Computed values

Calculations on HfS₂ in space group P-3m1 doped to 3.1×10²⁰ cm⁻³ with Br on the S sublattice (1.04% of sites) (non-SOC calculation, bulk layered phase, ordered array of charge-neutral dopants, undoped lattice constants from r2SCAN+rVV10) with LAK on r2SCAN+rVV10 geometries (remark: the same calculation in HSE06 missed its lab check) yield a computed change in the band gap (undoped host with as many electrons in jellium) of 0.006 eV, an optical effective mass (undoped host with as many electrons in jellium) of 0.700 m_e and a unscreened plasma energy (undoped host with as many electrons in jellium) of 0.782 eV.
Calculations on BAs (F-43m) with Si on 1.56% of the As sites (5.7×10²⁰ cm⁻³) (periodic array of neutral dopants, at the undoped r2SCAN lattice, no spin-orbit coupling) with DFT-r2SCAN (remark: the same calculation in HSE06 missed its lab check) yield a computed change in the band gap (undoped host with as many holes in jellium) of 0.009 eV, an optical effective mass (undoped host with as many holes in jellium) of 0.327 m_e and a unscreened plasma energy (undoped host with as many holes in jellium) of 1.55 eV.